First-principles data

Crystal & Space group & Theory & Harmonic average of the effective mass of holes over crystal directions [m_0] \\
\hline
berndtite (SnS$_{2}$) & P$\bar{3}$m1 & revPBE+D3(BJ) & 0.548 \\